According to r²SCAN, orthorhombic BaCoIrAs2 in F222 has an average volume per atom of 20.5 Å³/atom.

At the HSE level, LuScCu2O2Te2 in P4mm shows an average volume per atom of 17.5 Å³/atom.

According to vdW-DF3-opt1, tetragonal Ta3Tl in P4/mmm (under an applied pressure of 3 GPa) has an average volume per atom of 18.4 Å³/atom.

According to GGA-PBEsol, tetragonal BeAg2SiTe4 in I-4 has an average volume per atom of 27.2 Å³/atom.

According to GGA-PBEsol, CuAu2BiIn in P3m1 has an average volume per atom of 20.6 Å³/atom.

At the GGA-PBEsol level, tetragonal ordered ScZr0.5Ti0.5Ag4 in I4/mmm shows an average volume per atom of 17.7 Å³/atom.

At the SCAN+rVV10 level, monoclinic Rb2PdSeS in C2/m shows an average volume per atom of 27.4 Å³/atom.

At the HSE level, tetragonal ordered LiIn0.5Ga0.5O2 in I-4 (under an applied pressure of 3 GPa) shows an average volume per atom of 11.4 Å³/atom.